Computed values

At the LAK level, A-type lanthanum sesquioxide (under uniaxial strain of -1% in the [11-20] direction) (remark: doubtful) shows a CBM effective mass of 1.32 m₀.
According to mTASK, Be2BO3H (R-3c) (-1.5% biaxial strain in the (0001) plane) (remark: doubtful) has a CBM effective mass of 5.18 m₀.
At the BLYP+D3(BJ) level, Li4Sr4Bi3Sb (I4mm, no. 107) (under uniaxial strain of +0.75% in the [100] direction) (remark: doubtful) shows a CBM effective mass of 0.51 m₀.
At the vdW-DF3-opt1 level, SrZrBiSbO8 (Cm, no. 8) shows a CBM effective mass of 0.30 m₀.
According to vdW-DF, SnSiO3 (Cmcm, no. 63) (remark: doubtful: it relaxed to a cell whose proportions differ from the given one's by over 8%) has a CBM effective mass of 1.16 m₀.
According to r²SCAN, ordered MgS0.25Se0.5Te0.25 (C222, no. 21) (+1.6% strain along [001], no Poisson relaxation) has a CBM effective mass of 0.23 m₀.
According to DFT-LDA, Pb2HfS4 (Pbam, no. 55) has a CBM effective mass of 0.50 m₀.
According to HSE, ordered Ba1.5Ca0.5HfSe4 (P-3m1, no. 164) has a CBM effective mass of 0.42 m₀.
According to r²SCAN, ScBr2I (C2/m) (remark: doubtful) has a CBM effective mass of 1.47 m₀.
According to HSE, Sr2TeSe2 (I4/mmm, no. 139) (external pressure of 1 GPa) has a CBM effective mass of 0.31 m₀.
According to TASK, Ag2Bi2O2SSe (P4mm, no. 99) has a CBM effective mass of 0.26 m₀.
At the r²SCAN level, vacancy-ordered double perovskite Rb2SeBr6 (Fm-3m) (+1.2% uniaxial strain along [111]) (remark: doubtful) shows a CBM effective mass of 0.39 m₀.
At the GGA-PBEsol level, BaSrGeAs2 (P21, no. 4) (biaxially strained by -0.75% in the (001) plane) shows a CBM effective mass of 0.44 m₀.
At the DFT-LDA level, NaAg2InCl6 (R3, no. 146) shows a CBM effective mass of 0.37 m₀.
At the GGA-PBEsol level, ordered NaGaSe0.5Te1.5 (Fmm2, no. 42) (+2.4% (010) biaxial strain, out-of-plane dimension fixed) shows a CBM effective mass of 0.25 m₀.
At the GGA-PBEsol level, TaNb2PO10 (Cm, no. 8) (external pressure of 8 GPa) (remark: doubtful) shows a CBM effective mass of 1.01 m₀.